Simulation summary

| formula | space group | system | method | mean NN distance [Å] | distance from molybdenum to the closest atom in its first coordination shell [Å] | distance from Mo to its farthest first-shell neighbor [Å] |
|---|---|---|---|---|---|---|
| β-MoGe2 | I4/mmm | +1.6% uniaxial strain along [110], other dimensions held | r2SCAN | 2.663 | 2.695 | 2.772 |